Simulation summary

* triclinic In2GaSe3 (space group P1, no. 1): PBE+D3(BJ) enthalpy of formation -0.50 eV atom⁻¹